Computed values

Within r²SCAN, HfTiAg (P4/nmm) is found to have a C11 of 164 GPa, a C12 of 109 GPa, a C13 of 82.7 GPa, a C33 of 195 GPa, a C44 of 59.1 GPa and a C66 of 83.6 GPa.
Ca2TaMoO6 (P21/m) was studied in r2SCAN+U, where its total magnetic moment per atom equals 0.00 μB per atom.